{"compound": "F8IRb", "space_group": "Amm2", "method": "LDA", "volume [Å³ per atom]": 13.9}
{"compound": "Re2Sc", "space_group": "Fd-3m", "method": "r²SCAN", "formation energy [eV per atom]": -0.35}